Within DFT-r2SCAN, Ta₆W₅Ir (space group C2/m) is found to have a volumetric mass density of 18.30 g/cc, an energy above the lowest-energy combination of other phases of 18 meV per atom, a cohesion energy of 8.11 eV/atom and a Fermi-level density of states of 0.35 per eV per atom.
Within Meep, on r2SCAN, MgCuAl₂ (space group Cmcm) is found to have a wire-grid polarizer extinction ratio at 193 nm of 5.0 dB and an optical transmission through the wire-grid polarizer (WGP) at 193 nm of 26 %.
Within DFT-r2SCAN, Ti5Ir (space group Cmmm) is found to have a volumetric mass density of 7.36 g/cc, an energy above the lowest-energy combination of other phases of 53 meV per atom, a cohesion energy of 5.45 eV/atom and a Fermi-level density of states of 0.84 per eV per atom.
Ru₄Al₃B₂ (space group P4/mmm) was studied in DFT-r2SCAN, where its G equals 123 GPa and its E-modulus equals 316 GPa.
Within DFT-r2SCAN, Ir₂HfSi (space group Cmcm) is found to have a mean atomic volume of 15 Å^3/atom.
Within r2SCANh, ScPaS₄ (space group R3̄m) is found to have a total (electronic + ionic) dielectric constant of 37.
Within Meep, on r2SCAN+U with the gap of HSE06, Y2FeCrO6 (space group P21/c) is found to have a wire-grid polarizer extinction ratio at 248 nm of 9.1 dB and an optical transmission through the wire-grid polarizer (WGP) at 248 nm of 72 %.
CaRhGa6 (space group P4/mmm) was studied in DFT-r2SCAN, where its total magnetic moment per atom equals 0.0 μB/atom.
chalcopyrite lithium aluminum ditelluride was studied in DFT-r2SCAN, where its K0 equals 30 GPa.
Mn₃Nb₆O₁₁ (space group P3̄m1) was studied in DFT-HSE06, where its theoretical E_gap equals 1.3 eV.
A (100) slab of tetragonal Na₂ZnSnS₄ was studied in DFT-r2SCAN, where its ionization energy equals 6.4 eV.
Tc₂N (space group P6₃/mmc) was studied in DFT-r2SCAN, where its total magnetic moment per atom equals 0.0 μB/atom.
Within PBE0, ZrGe₂O₆ (space group P3̄1m) is found to have an electronic band gap at the PBE0 level of 6.09 eV.
A (110) slab of Fe₂Ir (space group I4/mmm) was studied in DFT-r2SCAN, where its surface energy σ equals 2.6 J/m^2.
Within DFT-r2SCAN, CaZnGe2 (space group P-3m1) is found to have a mean atomic volume of 22 Å^3/atom.
Within r2SCAN+U, Mg2Ti3O8 (space group P63mc) is found to have an E_f of -3.2 eV/atom.
Mg₂CdTe₃ (space group Cc) (temperature: 300, grain: 20, mass of: Cd, mass: 200.6) was studied in Boltzmann equation in r2SCAN+rVV10, with Cd's mass set to 200.6, where its 4-phonon to total scattering rate ratio τ_4ph⁻¹/τ_tot⁻¹ for heat-carrying modes with one element's mass rescaled (phonon BTE, r2SCAN, 300 K) equals 15.6 %, its Λ50 at 300 K (phonon BTE, r2SCAN, mass of one element changed) equals 174.0 nm, its BTE-calculated LTC along the a axis at 300 K using r2SCAN with one element assigned a different mass equals 3.17 W/mK, its phonon thermal conductivity along the b axis at T = 300 K from r²SCAN Boltzmann transport calculations with the mass of one atomic species modified equals 2.80 W/mK, its κph ∥ c (300 K, phonon BTE, DFT-r2SCAN, modified mass for one element) equals 3.34 W/mK and its average lattice thermal conductivity at 300 K for a grain size of 20 nm (BTE, r2SCAN, atomic mass of one element modified) equals 0.82 W/mK.
Zr₄NiZn (space group P4/mmm) was studied in DFT-r2SCAN, where its total magnetic moment per atom equals 0.0 μB/atom.
MgFeGaO₄ (space group Imma) was studied in PBEsol+DMFT at 600 K with no U on the anions, where its E(α = 5 μm⁻¹) in DMFT (insulator) equals 4.3 eV, its α(633 nm) from DMFT equals 0.0 per μm, its DMFT reflectance at 633 nm equals 10 %, its theoretical paramagnetic bandgap Eg in the dynamical mean-field theory optics calculation equals 2.1 eV and its solar absorptance αs of the 200 nm insulating film (DMFT) equals 1 %.
Within DFT-HSE06, MgHgSi₂P₄ (space group I4̄) is found to have a total magnetic moment per atom of 0.0 μB/atom.
Experiment gives Y2WO6 (P21/m) a density of 6630 kg/m³. monoclinic yttrium oxytungstate was studied in DFT-HSE06, where its theoretical smallest valence-to-conduction band separation at the same k-point equals 4.96 eV, its volumetric mass density equals 6.82 g/cc and its energy above the lowest-energy combination of other phases equals -25 meV per atom.
Within r2SCAN+U, Cu₂Mg₃O₂(AsO₄)₂ (space group P1̄) is found to have a maximum local magnetic moment of 0.68 μ_B, a μ_0M_s of 0.00 T and a magnetic energy difference ΔE = E_other − EFM (lowest-energy other order) of -2.1 meV per magnetic atom.
Within r2SCAN, with independent particles, ZrMn₆Si₆ (space group P6/mmm) is found to have an imaginary refractive index k of the film at 248 nm of 2.30 and a n_film(248 nm) of 2.83.
NiCoO₃ (space group R3̄) was studied in r2SCAN+DMFT at 600 K with no U on the anions, where its ∫σ_DMFT(ω)dω/∫σ_band(ω)dω for ħω below 0.5 eV equals 58 %, its T_vis of a 10 nm film from DMFT equals 49.5 %, its DMFT-calculated solar-weighted absorptance of the optically smooth metal equals 59 %, its α(633 nm) from DMFT equals 40.1 per μm, its DMFT reflectance at 633 nm equals 39 % and its Eg from paramagnetic DMFT optics equals 0.0 eV.